{"formula": "ScGaO3", "sg": "C2/m", "xc": "GGA-PBE", "calculated band gap [eV]": 3.95}
{"formula": "ordered SrHf0.5Ti0.5O3", "sg": "I4/m", "xc": "SevenNet-l3i5 (machine-learned potential)", "lowest zone-centre optic mode frequency (negative when imaginary) [1/cm]": -42.66}
{"formula": "ordered Ge0.75Si0.25", "sg": "P-6m2", "case": "-1.5% uniaxial deformation along [0001]", "xc": "r2SCAN meta-GGA", "calculated band gap [eV]": 0.46}
{"formula": "ordered NbAs0.25P0.75", "sg": "C2", "case": "biaxially strained by +0.8% in the (001) plane", "xc": "PET-OMat-S (machine-learned potential)", "strain energy [meV atom⁻¹]": 2.570, "average in-plane normal stress (+ tensile, − compressive) [GPa]": 3.048}
{"formula": "V2WMo", "sg": "Fm-3m", "xc": "GGA-PBEsol", "C44 [GPa]": 50.38, "VRH Poisson's ratio": 0.372, "longitudinal wave speed cL in a polycrystal [km s⁻¹]": 5.567, "aggregate shear-wave velocity VS [km s⁻¹]": 2.512, "ΘD (elastic) [K]": 349.4}
{"formula": "ordered HfSn0.5Si0.5O4", "sg": "I-4m2", "case": "biaxially strained by +1% in the (001) plane", "xc": "GGA-PBEsol", "strain energy [meV atom⁻¹]": 2.577, "average in-plane normal stress (+ tensile, − compressive) [GPa]": 3.430}
{"formula": "Ga2AlAs3", "sg": "Cm", "case": "-1% uniaxial deformation along [100]", "xc": "GFN1-xTB (tight binding)", "strain energy [meV atom⁻¹]": 0.574, "stress along the uniaxial loading direction (positive for tension) [GPa]": -0.787}
{"formula": "Ce2MnN2Cl2", "sg": "I4/mmm", "xc": "MACE-MPA-0 (machine-learned potential)", "C44 [GPa]": 22.31, "VRH Poisson's ratio": 0.261, "longitudinal wave speed cL in a polycrystal [km s⁻¹]": 4.297, "aggregate shear-wave velocity VS [km s⁻¹]": 2.444, "ΘD (elastic) [K]": 312.8}
{"formula": "ZrV2N3", "sg": "Immm", "xc": "GGA-PBEsol", "cell volume per atom [Å³/atom]": 9.7}
{"formula": "CaLaTi2O6", "sg": "Fm-3m", "xc": "GGA-PBE", "lattice constant a [Å]": 7.840, "mass per unit volume [g/cm³]": 5.110, "mean nearest-neighbor separation [Å]": 2.122}
{"formula": "Pd4Ni3", "sg": "R-3m", "case": "spin-paired calculation", "xc": "PW91", "remark": "doubtful: it includes the strain energy of another functional's geometry", "energy with respect to the ferromagnetically initialized state [meV per Ni atom]": 116.2}
{"formula": "zinc-blende ZnSe", "xc": "GGA-PBE", "mass per unit volume [g/cm³]": 5.071, "mean nearest-neighbor separation [Å]": 2.485, "lattice constant a [Å]": 5.740, "average Se-site bond length (4 nearest neighbors) [Å]": 2.485, "experimental value": "density 5.3 g/cm³ (cubic), a = 5.67 Å (298 K)"}